SiN_ads → N_ads + Si_ads on tetragonal-phase MoSi$_{2}$(112), Si-terminated / RPBE//rev-vdW-DF2 (remark: the surface itself rearranges; the saddle has no imaginary mode on a rigid slab) / activation barrier from the adsorbed reactant: 0.52 eV
the reaction cyclo[C(CH2CH3)(O)CHCHCHCH]* → CH3CH2C(O)CHCHCHCH* on Ir(111) / RPBE//rev-vdW-DF2 / activation barrier from the adsorbed reactant: 0.75 eV
CH$_{3}$CH$_{2}$CH$_{2}$CH$_{3}$* → CH$_{3}$CH$_{2}$CH$_{2}$CH$_{2}$* + H* on the Si-terminated NbSi$_{2}$(10$\bar{1}$2) surface / r2SCAN+rVV10//rev-vdW-DF2 (remark: the same calculation in rev-vdW-DF2 missed its lab check; the surface itself rearranges) / activation barrier from the adsorbed reactant: 1.09 eV / energy of the transition state relative to the gas-phase reactant: 0.69 eV
cyclo[C(CH$_{2}$CH$_{3}$)CH$_{2}$CH$_{2}$CH$_{2}$CHCH]_ads → cyclo[C(CH$_{2}$CH$_{3}$)CH$_{2}$CH$_{2}$CHCHCH]_ads + H_ads at the ruthenium (10$\bar{1}$5) surface / rev-vdW-DF2 (remark: this method missed its lab check) / activation barrier from the adsorbed reactant: 0.35 eV
the reaction CH2* → CH* + H* on Si-terminated C54-TiSi2(111) / optB88-vdW//rev-vdW-DF2 (remark: the same calculation in rev-vdW-DF2 missed its lab check) / activation barrier from the adsorbed reactant: 0.68 eV
the reaction CH2C(CH)O* → CH2C(C)O* + H* on Rh(111) / r2SCAN+rVV10//rev-vdW-DF2 (remark: the same calculation in rev-vdW-DF2 missed its lab check; the slab's lower magnetic state isn't used) / activation barrier from the adsorbed reactant: 0.56 eV
the reaction cyclo[CH(SiI3)CHCHCHCH]* → cyclo[CH(SiI2)CHCHCHCH]* + I* on Si-terminated Mo3Si(110) / optB88-vdW//rev-vdW-DF2 (remark: the same calculation in rev-vdW-DF2 missed its lab check) / activation barrier from the adsorbed reactant: 0.39 eV / energy of the transition state relative to the gas-phase reactant: -1.98 eV
TiH_ad → Ti_ad + H_ad on TiN (100) (N/Ti termination) / rev-vdW-DF2 (remark: this method missed its lab check) / activation barrier from the adsorbed reactant: 1.09 eV
H-transfer step from adsorbed NH$_{2}$ to the Mo(111) surface, NH$_{2}$* → NH* + H* / r2SCAN+rVV10//rev-vdW-DF2 (remark: the same calculation in rev-vdW-DF2 missed its lab check) / activation barrier from the adsorbed reactant: 1.10 eV
bond scission in adsorbed HCHO yielding CH$_{2}$* + O* on the Ni/Si termination of NiSi(010) (Miller indices for b < a < c) / rev-vdW-DF2 (remark: this method missed its lab check) / activation barrier from the adsorbed reactant: 1.33 eV / energy of the transition state relative to the gas-phase reactant: -1.04 eV
surface reaction Mo(H$_{2}$O)(NH)(ads) → Mo(NH)(ads) + H$_{2}$O(ads) on Mo/N-terminated β-Mo$_{2}$N(001) / optB88-vdW//rev-vdW-DF2 (remark: the same calculation in rev-vdW-DF2 missed its lab check) / activation barrier from the adsorbed reactant: 0.52 eV
splitting of cyclo[CH$_{2}$CH$_{2}$CH$_{2}$CHCH$_{2}$CH$_{2}$CHCH] into cycloocta-1,5-diene and atomic hydrogen on copper (111) (all species adsorbed), cod: 1,5-cyclooctadiene / rev-vdW-DF2 (remark: this method missed its lab check) / activation barrier from the adsorbed reactant: 0.62 eV
scission of surface-bound CHCHCC into surface-bound CHCHC and a carbon adatom on the Al termination of Al$_{3}$Ti(110) / r2SCAN+rVV10//rev-vdW-DF2 (remark: the same calculation in rev-vdW-DF2 missed its lab check) / activation barrier from the adsorbed reactant: 1.41 eV
SiIOCH(CH$_{2}$N(CH$_{3}$)$_{2}$)(CH$_{3}$)* → SiOCH(CH$_{2}$N(CH$_{3}$)$_{2}$)(CH$_{3}$)* + I* on the Ni-terminated δ-Ni$_{2}$Si(100) surface (b < a < c) / optB88-vdW//rev-vdW-DF2 (remark: the same calculation in rev-vdW-DF2 missed its lab check; the saddle is mainly another motion than the bond's breaking) / activation barrier from the adsorbed reactant: 0.15 eV
CH$_{3}$* → CH$_{2}$* + H* on the Al-terminated RuAl(100) surface / RPBE//rev-vdW-DF2 / activation barrier from the adsorbed reactant: 2.09 eV
CH$_{2}$* → CH* + H* on the Si-terminated NiSi$_{2}$(111) surface / rev-vdW-DF2 (remark: this method missed its lab check) / activation barrier from the adsorbed reactant: 1.53 eV
the reaction CH3N(C)CH2CH2NCH3* → CH3N(C)CH2CH2NCH2* + H* on Al/Ni-terminated NiAl(110) / rev-vdW-DF2 (remark: this method missed its lab check) / activation barrier from the adsorbed reactant: 0.84 eV
SiClI$_{3}$_ad → SiClI$_{2}$_ad + I_ad on RhSi(011) (MnP-type, Si-terminated, axes b < a < c) / RPBE//rev-vdW-DF2 (remark: a reactant or product has no intact minimum; further bonds break past the saddle; the reactant is unbound in this method, so this means little; the top lies below the separated reactants or products) / activation barrier from the adsorbed reactant: -0.09 eV
reaction CoCp(CO)* → Co(CO)* + (Cp)* on Si-terminated CoSi2(111) / RPBE//rev-vdW-DF2 / activation barrier from the adsorbed reactant: 0.10 eV
cleavage of CHOH* into CH* and OH* on γ-TiAl(110) terminated by Al / r2SCAN+rVV10//rev-vdW-DF2 (remark: the same calculation in rev-vdW-DF2 missed its lab check; the slab's lower magnetic state isn't used) / activation barrier from the adsorbed reactant: 0.03 eV
O-transfer step from adsorbed CHCHO to the Ni(111) surface, CHCHO* → C$_{2}$H$_{2}$* + O* / r2SCAN+rVV10//rev-vdW-DF2 (remark: the same calculation in rev-vdW-DF2 missed its lab check) / activation barrier from the adsorbed reactant: 0.97 eV
Al(Me-amd)I2* → AlI$_{2}$* + Me-amd* on Al/Ir-terminated IrAl(110), Me-amd: N,N'-dimethylacetamidinate / RPBE//rev-vdW-DF2 (remark: an adsorbate has partly split) / activation barrier from the adsorbed reactant: 0.19 eV
decomposition of adsorbed SiHN(C(CH$_{3}$)(NCH$_{3}$))(CH$_{3}$) to adsorbed SiN(C(CH$_{3}$)(NCH$_{3}$))(CH$_{3}$) and adsorbed H over the Co/Si-terminated (100) surface of CoSi / rev-vdW-DF2 (remark: this method missed its lab check) / activation barrier from the adsorbed reactant: 0.28 eV
CH$_{2}$N* ⟶ CH$_{2}$* + N* dissociation on the mixed Ru/Si-terminated (110) facet of RuSi (CsCl type) / optB88-vdW//rev-vdW-DF2 (remark: the same calculation in rev-vdW-DF2 missed its lab check) / activation barrier from the adsorbed reactant: 2.10 eV